First-principles data

r2SCAN + defect scattering theory predicts that Al<sub>6</sub>Re (Cmcm, No. 63) (remark: not checked against measurements; this defect holds the excess only below a site fraction of about 4e-09 at 400 °C; only the initial slope, as a whole at.% may add far less; may not be converged with the cell's size) has a residual resistivity per at.% of excess Re (dilute limit, with Al vacancy as the compensating defect, at the 8f Al site) of 281 μΩ cm.